1. tetragonal Bi2O2Te (I4/mmm, no. 139), uniaxial [001] strain of +1%: AM05+SOC N(E) within ~0.2 eV of EF 0.094 states/eV per atom
2. LiSn2Br5 (P-1), on the lattice of LiSn2Cl5: PBEsol computed minimum direct band gap 1.959 eV
3. Zr3Ti3CuSe2 (P-62m): r²SCAN cell volume per atom 17.5 Å³/atom
4. tetragonal PdSrP (I41md, no. 109): r²SCAN cell volume per atom 21.7 Å³/atom
5. monoclinic Ag4Mg2Si2SeS7 (Pm, no. 6): PBEsol K0 61 GPa
6. tetragonal AlAu2Zn (P4/mmm, no. 123): HSE06 θD^el 181.8 K
7. orthorhombic Tl2BaSe4 (Cccm, no. 66): PBEsol hole eff. mass (directional harmonic avg.) 0.944 m0, shear modulus (VRH average) 12.88 GPa, aggregate Young's modulus Y (VRH) 33.42 GPa, polycrystalline Poisson's ratio ν (Hill average) 0.298, longitudinal wave speed cL in a polycrystal 2.618 km s⁻¹
8. monoclinic Rb4HFBr2 (P2/m, no. 10): r²SCAN (remark: without LO-TO splitting) highest phonon wavenumber at q = 0 (without LO–TO splitting) 558 cm-1
9. tetragonal InBa2O3F (P4/nmm, no. 129), ε_biax = -2% in the (001) plane: r²SCAN cell volume per atom 17.0 Å³/atom
10. tetragonal GaTiSc2 (P4/mmm, no. 123): HSE06 cell volume per atom 19.8 Å³/atom
11. trigonal WAlLaO6 (P312, no. 149): HSE06+BSE (remark: doubtful) lowest direct exciton binding energy 0.813 eV, energy of the lowest optically active exciton 3.919 eV, refractive index at 589 nm including excitonic effects 2.177
12. SrMgZn2 (Amm2): PBEsol (remark: without LO-TO splitting) highest phonon wavenumber at q = 0 (without LO–TO splitting) 204 cm-1